Compound, Symmetry, System, Theory, Result
trigonal Ca6O4SeS, P-3m1, "point defect V_O⁰ (site 2 of 2), 36-atom cell", GGA-PBEsol, mean outward relaxation of the nearest neighbours around the defect 0.103 angstrom; largest displacement of a host atom 0.104 angstrom
monoclinic GeSi3O8, C2, "point defect B_Si (site 2 of 2), 1 in 6", HSE06@PBE, calculated maximum gap around the Fermi energy 5.437 eV; calculated E_gap (HOMO-LUMO) 1.147 eV; net spin magnetization integrated over the cell 1 μB; maximum atom-resolved spin moment 0.178 μB